DFT results

Compound & Space group & System & Theory & Remark & Surface energy σ [J/m^2] \\
\hline
monoclinic PtV$_3$N (100) surface & C2/m, #12 & t$_{film}$ = 4.4 Å & HSE06 hybrid DFT & doubtful: it includes the strain energy of another functional's geometry & 2.7 \\